Calculated properties

At the r2SCAN on rescaled PBEsol geometries level, (0001) cleavage through a layer of interstitial N in cobalt (Co) in P6_3/mmc (4.78 N atoms/nm² (1 per 4 primitive surface cells), charge-neutral supercell, cleaved between atomic layers 1.98 Å apart) (remark: not checked against measurements) shows a change in the relaxed work of separation per N atom (its segregation energy from the crystal to the new surface, negative if it embrittles) of -0.74 eV, a relative change in the relaxed work of separation (from the pure crystal's) of -12.9 % and a relaxed work of separation (both faces together) of 3.82 J/m².